Calculated properties

Formula, Case, Method, Result
Al/Ru-terminated RuAl(110) with adsorbed CH₃F, -, rev-vdW-DF2, C-H bond length within the adsorbate 1.10 Å; C-F bond length within the adsorbate 1.42 Å
CH3OH adsorbed on Ir(111) precovered with 1.9 (MeCp) per nm², 1.61 nm² cell, rev-vdW-DF2, C-H bond length within the adsorbate 1.10 Å; C-O bond length within the adsorbate 1.43 Å; O-H bond length within the adsorbate 0.99 Å